compound  space group  theory  result
Ba2SbTaO6  P4/mmm, #123  MACE-MPA-0 (machine-learned potential)  elastic stiffness c44 41.71 GPa
Sr2HfTiO6  Amm2  MACE-MPA-0+D3(BJ) (machine-learned potential)  cell volume per atom 13.2 A^3/atom